Computed values

* RuMoTa4C2N4 in #8: LAK (remark: doubtful: it includes the strain energy of another functional's geometry) ΔH_mix relative to Ta2MoCN2 (Pm) and Ta2RuCN2 (Pm) 15.68 meV/atom